First-principles data

compound, space group, theory, wavelength (dip in reflectance) [nm], reflectance (dip in reflectance) [%]
C2HfZr2, No. 71, r²SCAN, 460, 35